hydroxylated α-Al2O3(0001), with 15.3 bridging OH per nm², reaction OH* + aniline → NHPh* + H2O (surface group's replacement), 1.37 nm² cell; r2SCAN+rVV10 (remark: not checked against measurements; a higher saddle may lie on the way; a lower path may exist; the path ends above the lowest product, and the step's own rise may be far lower; the product isn't quite the equation's); overall barrier (largest rise from any state to a later one, desorption included) 3.44 eV
clean Cu(100), Cl atom (in Cl5Si2; bonded to Si; Cl-Si 2.08 Å) of reacted Si2Cl6 (split into Cl5Si2 (on Cu) and Cl (on Cu)), adsorbate coverage of 0.99 per nm²; r2SCAN on r2SCAN+rVV10 geometries (remark: other products may be lower); Bader charge of Cl (ground state) -0.74 e; Bader charge of Cl (with the core hole, counting its charge) -0.08 e; adsorbate's gain of Bader electrons with the core hole (which overstates the charge transfer) 0.54
amorphous Si3N4 with 4.3 F and 4.3 NH per nm², etch step (*N)SiF3 + H(g) → *N• + SiHF3(g) (H• breaking the last Si-N back bond, from the Si side; once the site has reacted with 2 HF), at a site with one Si that starts bonded to F at 1.57, F at 1.58, F at 1.58 and N at 1.67 Å, whose 1.67 Å bond breaks, 1.16 nm² cell; rev-vdW-DF2//r2SCAN+rVV10 (remark: not checked against measurements; one patch of a glass that a learned potential made; one site of one small amorphous model; the surface is metastable, as it has a lower form); adsorption energy before reaction (negative if bound) -0.10 eV
YCoSi2 (space group Cmcm); PBEsol; lattice constant a 3.9841 Å; lattice constant b 16.0713 Å; lattice constant c 3.9466 Å
wurtzite GaN (space group P63mc), Sc_{Ga}–Li_{Ga} center, charge -1, spin 1/2, about C1 symmetry, nucleus: N with 3 Ga at 1.94 to 1.95 Å and 1 Li at 2.36 Å, with the most spin; HSE06; net p spin on the atom (in its PAW sphere) 0.517 electrons
cubic rocksalt (B1) AlN with lithium and silicon substituting 8.33% and 16.7% of the cations, respectively, cell and ions relaxed to zero stress, single Al36Si8Li4N48 SQS cell; r2SCAN+rVV10; effective coordination number of Al 5.8; mean bond length of Al 2.005 Å; effective coordination number of Li 5.9; mean bond length of Li 2.098 Å; effective coordination number of Si 5.6; mean bond length of Si 1.913 Å
product complex of the gas-phase ligand exchange Pt(acac)2 + AlI3 → Pt(acac)I + Al(acac)I2, singlet; acac: acetylacetonate; ωB97M-V//ωB97X-D3(BJ) (remark: not checked against measurements); enthalpy at 298 K relative to the separated reactants -219.1 kJ/mol
3C-SiC (space group F-43m), B_{C}–B_{C} center, 3C polytype, charge -1, spin 1/2, about C2v symmetry, nucleus: Si with 3 C at 1.89 to 1.91 Å and 1 B at 1.96 Å, 1.96 Å from the atom with the most spin, mean of 2 alike; HSE06 (remark: the isotropic part lacks core polarization); isotropic ²⁹Si hyperfine coupling a -58.6 MHz; axial ²⁹Si hyperfine coupling b (A∥ = a + 2b) -12.2 MHz
SiH2Cl2 on the bare dimer-reconstructed (100) surface of diamond, (2×1) with symmetric dimers, coverage 0.99 × 10¹⁴ cm⁻², molecular state; ωB97M-V//r2SCAN+rVV10 (remark: the same calculation in r2SCAN+rVV10 missed its lab check; at best metastable, as a reacted form is lower in r2SCAN+rVV10); adsorption energy (negative if bound) -0.51 eV
hydrogen interstitial defect in a-In-Hf-O, In/Hf = 5/1, averaged over samples, EF at the CBM, relative to ½H2; HSE06 (relaxed in HSE06) (remark: a learned potential made the glass; the activation energy is too high, to judge by measurements on In-Ga-Zn oxides); lowest formation energy plus long-range migration barrier (charge +1) 0.30 eV
HfZrO4 (space group Cmmm), Rh_{Zr} center; r2SCAN with HSE06 band edges; zero phonon line (electron capture at charge 0) 3.40 eV; relaxation energy (electron capture at charge 0) 0.78 eV; mean phonon energy (electron capture at charge 0) 78 meV; lower bound on the Huang Rhys factor (electron capture at charge 0) 10.0; classical barrier to nonradiative capture (electron capture at charge 0) 2.20 eV; emission width at 300 K (electron capture at charge 0) 0.61 eV
the reaction Ni(CH2CHCH2)Cp(g) + 4 SiH2I2(g) → NiSi2(s) + CpH(g) + 2 SiI4(g) + 3/2 C2H2(g) + 9/2 H2(g); CCSD(T) with measured sublimation enthalpies and rev-vdW-DF2's formation energy of the solid; reaction enthalpy at 298 K 1.34 eV